DFT results

Fe in place of Ti paired with a vacancy of O at the head-to-tail 90° domain wall on (101) in tetragonal PbTiO3, charge +1, defect at (0.5, 0.5, 0.5) and (1, 0.5, 0.5) of the non-polar parent's cell, one defect per 89 Å² of wall by PBEsol on r2SCAN+rVV10 geometries (remark: not checked against measurements; the periodic cell distorts the wall's potential step; uncorrected for its images' field, which can attract the wall; a lower bound) -> overall migration barrier of the domain wall past the defect in the easier direction 0.061 eV, ΔE_barrier for the DW to pass the defect, overall, harder direction 0.496 eV
Si (Fd3̄m, no. 227), cleavage fracture on a (100) plane decorated with Bi_Si substitutional defects, 1.69 Bi atoms/nm² (1 per 4 primitive surface cells), charge-neutral supercell, cleaved between atomic layers 1.36 Å apart by r2SCAN+rVV10 on r2SCAN geometries (remark: not checked against measurements) -> change in the work of rigid separation from the pure host value, per bismuth atom -3.74 eV, σ_max of the rigid traction–separation curve (estimated at the r²SCAN peak position) 29.4 GPa, relative change in cohesive strength vs. the pure crystal (estimated at the r2SCAN peak-stress separation) -13.2 %
molybdenite (MoS₂) (P6₃/mmc, no. 194), Cl atom occupying a S lattice site, 2H phase, at the experimental lattice parameters, q = +1 by r²SCAN (remark: such values missed their lab check, which had only other elements) -> initial-state chemical shift of the Mo 3d binding energy with respect to the defect-free host, averaged over 3 atoms located 2.5 Å from the center of the defect 0.63 eV, initial-state S 2p BE shift vs. pristine bulk (one atom, 3.1 Å from defect center) 0.47 eV, initial-state chemical shift of the S 2p binding energy with respect to the defect-free host, averaged over 6 atoms located 3.2 Å from the center of the defect 0.42 eV, initial-state chemical shift of the S 2p binding energy with respect to the defect-free host, averaged over 3 atoms located 3.5 Å from the center of the defect 0.17 eV, initial-state chemical shift of the Mo 3d binding energy with respect to the defect-free host, averaged over 2 atoms located 4.0 Å from the center of the defect 0.39 eV, initial-state chemical shift of the S 2p binding energy with respect to the defect-free host, averaged over 4 atoms located 4.5 Å from the center of the defect 0.45 eV
reaction 7 Al(CH3CH(CH2)CH3)3(g) + TiBr4(g) → Al3Ti(s) + 4 Al(CH3CH(CH2)CH3)2Br(g) + 13 CH3C(CH2)CH3(g) + 13/2 H2(g) by optB88-vdW//rev-vdW-DF2 (remark: this method missed its lab check, putting depositions too far uphill) -> ΔE_el for the reaction 8.09 eV, Gibbs free energy of reaction at 200 °C and 1 bar partial pressure of each gas -4.79 eV, Gibbs free energy of reaction at 300 °C and 1 bar partial pressure of each gas -7.09 eV, Gibbs free energy of reaction at 400 °C and 1 bar partial pressure of each gas -9.39 eV
β-Si3N4(0001) with 6.0 NH2 and 6.0 NH per nm², gain peak (mostly the rock of CH3 bonded to N) in the infrared difference spectrum (after less before, reacting groups only, field normal to the surface, 20 cm-1 line width) of the step N-H* + SiMe3(NMe2) → N-SiMe2(NMe2)* + CH4, 1.5 nm² cell by r2SCAN+rVV10 (remark: not checked against measurements; the product may have lower forms) -> ΔI_IR gained per cell (equal-height single line) 10 km/mol
amorphous Ta2O5 with 4.7 OH per nm², inhibitor layer of ethanol (bound by EtOH + OH* → C2H5O* + H2O), 1.27 nm² cell by ωB97M-V//r2SCAN+rVV10 (remark: r2SCAN+rVV10 missed its lab check on layers' densities and losses; one patch of a glass that a learned potential made; the slab has a lower form) -> differential adsorption reaction energy per molecule, 0 → 0.8 molecules/nm² (negative = exothermic) -0.33 eV, differential adsorption reaction energy per molecule, 0.8 → 1.6 molecules/nm² (negative = exothermic) -0.36 eV, differential adsorption reaction energy per molecule, 1.6 → 2.4 molecules/nm² (negative = exothermic) -0.36 eV, differential adsorption reaction energy per molecule, 2.4 → 3.1 molecules/nm² (negative = exothermic) -0.28 eV, differential adsorption reaction energy per molecule, 3.1 → 3.9 molecules/nm² (negative = exothermic) -0.33 eV, differential adsorption reaction energy per molecule, 3.9 → 4.7 molecules/nm² (negative = exothermic) 0.14 eV
cyclo-CH(CH₂CH₃)CH₂CH₂CH₂CH₂ adsorbed on Ru(101̄5) by detailed balance with unit sticking on optB88-vdW//rev-vdW-DF2 (remark: the same calculation in rev-vdW-DF2 missed its lab check on binding energies) -> log10 of the thermal desorption rate constant k_des in s⁻¹ at 200 °C 5.3, log10 of the thermal desorption rate constant k_des in s⁻¹ at 300 °C 7.4, log10 of the thermal desorption rate constant k_des in s⁻¹ at 400 °C 8.8
w-AlN, Mg–O complex (Mg_{Al}–O_{N}), charge 0, atom: N with 3 Al at 1.84 to 1.85 Å and 1 Mg at 2.00 Å, 2.0 Å from the defect by HSE06 ΔSCF on r2SCAN geometries (remark: such values missed their lab check) -> ΔE_B(N 1s) relative to the perfect crystal -0.69 eV
underdense amorphous InGaZnO₄ of density 5.53 g/cm³, O atom (bonded to 2 In and 2 Zn; to 2 In and 1 Zn without the defect; 2.89 Å from the defect) at an O vacancy (charge 0; the missing O was bonded to 1 In and 2 Ga; nearest metals Ga at 1.5 Å, In at 1.7 Å, Ga at 2.5 Å, Zn at 3.3 Å and In at 3.4 Å) by r²SCAN (remark: such values missed their lab check; a learned potential made the glass) -> ¹⁷O NMR quadrupolar coupling parameter C_Q -2.74 MHz, quadrupole asymmetry parameter η 0.47
gas-phase reaction Ir(iPr-amd)(chd) → Ir(chd) + iPr-amd, chd: 1,3-cyclohexadiene, iPr-amd: N,N'-diisopropylacetamidinato by a collision-limit estimate on PBE0-D3(BJ) (remark: not checked against measurements) -> log10 of the upper-bound first-order rate constant (s⁻¹) in the high-pressure limit at 200 °C -32.4, log10 of the upper-bound first-order rate constant (s⁻¹) in the high-pressure limit at 300 °C -23.0, log10 of the upper-bound first-order rate constant (s⁻¹) in the high-pressure limit at 400 °C -16.4
gaseous Mo(MeCp)(CO)(NO) by ωB97M-V//ωB97X-D3(BJ) -> ground-state multiplicity 1
RhAl (Pm-3m), (111) surface, outer planes as cut: Rh/Al/Rh/Al at depths of 0.0/0.9/1.7/2.6 Å by RPBE//rev-vdW-DF2 (remark: not checked against measurements) -> surface energy (at mid-range chemical potentials) 2.14 J/m2